Q: What does optB88-vdW//r2SCAN+rVV10 give for the reaction Ru(cymene)(chd·H)* + H2 → Ru(chd·H)(H2)* + cymene (with further changes of bonds) on amorphous SiO2 with an OH density of 4.1 nm⁻² and an adsorbed O-Ru(cymene)(chd·H)* left by O-H* + Ru(cymene)(chd) (cell footprint 1.45 nm²) (remark: not checked against measurements; a lower path may exist; one patch of a glass that a learned potential made; the precursor's own reaction is doubtful; the saddle covers only part of the step; the slab has a lower form)?
A: The Ea from the adsorbed state is 1.40 eV and the TS energy relative to separated reactants is 1.21 eV.